Calculated properties

At the BEEF-vdW level, YTiBr2Cl4 (No. 1) shows a V/N of 31.1 Å3/atom.

At the HSE06 level, W2TiSiC4 (No. 156) shows a calculated band-gap energy of 0.00 eV.

At the PBEsol level, V5Ni (No. 10) (remark: doubtful: it relaxed to a cell whose proportions differ from the given one's by over 8%) shows an E_form of -0.07 eV per atom.

According to PET-MAD-S 1.6+D3(BJ) (machine-learned potential), InAl4P4Sb (R3m) has an elastic constant C44 of 33.64 GPa, an isotropic Poisson ratio (VRH) of 0.280, an empirically predicted hardness HV of 5.533 GPa, a longitudinal acoustic velocity (polycrystalline average) of 5.933 km s⁻¹, an isotropic aggregate VS of 3.280 km s⁻¹ and a Debye temperature from elastic constants of 383.5 K.

According to r²SCAN, ordered Cd0.5Mg0.5S (No. 31) (-1.2% uniaxial strain along [001]) has a V/N of 23.9 Å3/atom.

At the r²SCAN level, Cs2RbInI4 (P2/m) shows a calculated band-gap energy of 3.26 eV.

At the HSE06 level, Sr2CuZn (R3m) shows a lowest zone-center optical phonon frequency (negative if imaginary) of 64.69 cm-1.

At the HSE06 level, B2 CoHf (on the lattice of CoIn) (remark: without LO-TO splitting) shows a highest Γ-point phonon frequency of 170 cm-1.

According to OFR2, FePt2Ni (No. 123) (-0.75% uniaxial strain along [001]) has a magnetization M of 1.19 μ_B/atom.

According to PBEsol, Cu3Ni (I4/mmm) has a V/N of 11.0 Å3/atom.

According to PBEsol, Zr2InZn (No. 123) has a lowest zone-center optical phonon frequency (negative if imaginary) of 98.22 cm-1, a 300 K lattice-scattering resistivity in the basal plane of 25.09 μΩ·cm, a phonon contribution to the c-axis resistivity at room temperature of 77.46 μΩ·cm, a λep of 0.426 and a 300 K electron mean free path of 4.998 nm.

At the PBEsol level, chalcopyrite cadmium germanium phosphide (No. 122) shows a G_Hill of 36.97 GPa, a VRH-averaged elastic modulus E of 94.99 GPa, an elastic constant C11 of 109.5 GPa, an elastic constant C12 of 55.70 GPa, an elastic constant C13 of 58.11 GPa and an elastic constant C33 of 98.96 GPa.